Formula	Functional	Remark	Segregation energy from its most stable site in bulk Cu (negative if bound) [eV]
Cl diffusion along the Σ3 (112)[1-10] symmetric tilt grain boundary in fcc Cu	DFT-PBEsol	the same calculation in r2SCAN missed its lab check	-0.50